DFT results

At the ωB97M-V//ωB97X-D3(BJ) level, the gas-phase ion-pair formation e⁻ + Si(SiMe3)F3 → SiF3⁻ + SiMe3⁺ + e⁻ (remark: not checked against measurements) shows a thermodynamic threshold energy at 0 K of 7.34 eV. At the r2SCAN-D4//ωB97X-D3(BJ) level, the gas-phase dissociative ionization e⁻ + Y(MeCp)2 → Y(MeCp) + MeCp⁺ + 2 e⁻ (remark: not checked against measurements; a ground state's spin is unsure) shows a thermodynamic threshold energy at 0 K of 12.18 eV. At the CCSD(T)//ωB97X-D3(BJ) level, the gas-phase electron-impact dissociative ionization Bi(OH) + e⁻ → Bi⁺ + OH + 2e⁻ (remark: not checked against measurements; an atom's spin-orbit lowering may be too small) shows a thermodynamic threshold energy at 0 K of 9.98 eV. At the r2SCAN-D4//ωB97X-D3(BJ) level, the gas-phase DI channel e⁻ + AlFI → 2e⁻ + AlF⁺ + I (remark: not checked against measurements) shows a thermodynamic threshold energy at 0 K of 11.21 eV. At the B2GP-PLYP-D3(BJ)//ωB97X-D3(BJ) level, the gas-phase dissociative ionization e⁻ + SiH2(nPr) → SiH2 + nPr⁺ (rearranged) + 2 e⁻ (remark: not checked against measurements) shows a thermodynamic threshold energy at 0 K of 9.83 eV. At the PBE0-D3(BJ)//ωB97X-D3(BJ) level, the gas-phase ion-pair formation e⁻ + BF3(NH3) → BF3⁻ + NH3⁺ + e⁻ (remark: not checked against measurements) shows a thermodynamic threshold energy at 0 K of 11.33 eV. According to PBE0-D3(BJ)//ωB97X-D3(BJ), the gas-phase dissociative ionization e⁻ + AlMe2(CH2tBu) → AlMe2⁺ + CH2tBu + 2 e⁻ (remark: not checked against measurements) has a thermodynamic threshold energy at 0 K of 9.41 eV. At the r2SCAN-D4//ωB97X-D3(BJ) level, the gas-phase ion-pair formation e⁻ + BBr3(SMe2) → BBr3⁻ + Me2S⁺ + e⁻ (remark: not checked against measurements) shows a thermodynamic threshold energy at 0 K of 8.17 eV. According to PBE0-D3(BJ)//ωB97X-D3(BJ), the gas-phase dissociative ionization e⁻ + ZrF2Cl → ZrF2 + Cl⁺ + 2 e⁻ (remark: not checked against measurements; a ground state's spin is unsure) has a thermodynamic threshold energy at 0 K of 18.29 eV. At the B2GP-PLYP-D3(BJ)//ωB97X-D3(BJ) level, the gas-phase dissociative ionization e⁻ + InCl(OtBu) → In(OtBu) + Cl⁺ + 2 e⁻ (remark: not checked against measurements) shows a thermodynamic threshold energy at 0 K of 14.85 eV. According to ωB97M-V//ωB97X-D3(BJ), the fragmentation of an isolated Ru(O2CH)2 molecule into Ru(O2CH)⁻ and O2CH upon electron attachment (remark: not checked against measurements) has a thermodynamic threshold energy at 0 K of 3.54 eV. At the ωB97M-V//ωB97X-D3(BJ) level, the gas-phase DEA channel CrO2(NH2)2 + e⁻ → CrO2(NH2) + NH2⁻ (remark: not checked against measurements; unsure, as CCSD(T) disagrees; the double hybrid and the other functionals disagree; a structure keeps a stray imaginary mode) shows a thermodynamic threshold energy at 0 K of 1.82 eV. According to B2GP-PLYP-D3(BJ)//ωB97X-D3(BJ), the formation of the TaH⁺/H⁻ ion pair in electron collisions with free TaH2 molecules (remark: not checked against measurements; a ground state's spin is unsure) has a thermodynamic threshold energy at 0 K of 9.41 eV. According to B2GP-PLYP-D3(BJ)//ωB97X-D3(BJ), the gas-phase DI channel e⁻ + TeO2Br → 2e⁻ + TeO2⁺ + Br (remark: not checked against measurements) has a thermodynamic threshold energy at 0 K of 11.40 eV. According to CCSD(T)//ωB97X-D3(BJ), the gas-phase dissociative electron attachment e⁻ + SnMeI2 → SnMeI + I⁻ (remark: not checked against measurements) has a thermodynamic threshold energy at 0 K of -1.60 eV. According to B2GP-PLYP-D3(BJ)//ωB97X-D3(BJ), the gas-phase dissociative electron attachment e⁻ + InMe(nBu) → In(nBu) + CH3⁻ (remark: not checked against measurements) has a thermodynamic threshold energy at 0 K of 1.09 eV.